Calculated properties

the reaction cyclo[CH(SiI3)CHCHCHCH]* → cyclo[CH(SiI2)CHCHCHCH]* + I* on Si/Ti-terminated C54-TiSi2(131) (axes a < b < c) by optB88-vdW//rev-vdW-DF2 (remark: not checked against measurements) -> ΔE$_{rxn}$ (species adsorbed separately) -2.10 eV